Within r²SCAN+rVV10, from the optical spectrum, Ba2C6As [R-3m] is found to have an intraband plasma frequency of 3.69 eV.